[PBE0-D3(BJ)] the gas-phase reaction BiF → Bi + F (remark: spin-orbit coupling is treated only roughly): d_reactant(Bi-F), leaving ligand = 2.021 Å, total Wiberg-Mayer bond order to the dissociating ligand = 0.70, reciprocal of the compliance constant of the bond that breaks = 317 N/m, QTAIM charge of the leaving ligand in the reactant = -0.69 e, electronic dissociation energy with fragments kept at their geometries in the reactant = 376 kJ/mol